Simulation summary

1. monoclinic HfO$_{2}$ (P2$_{1}$/c), iridium substitutional on hafnium, total magnetization (μB): 1 for q = -4, 0 for q = -5, metastable minimum for q = -5: r2SCAN (remark: one charge is never the lowest (negative U); an unsure charge correction; the host also self-traps holes; from an extrapolated curve; such barriers missed their lab check, and real ones can be far lower) classical capture barrier from the configuration-coordinate curves (hole capture at charge -5) 2.44 eV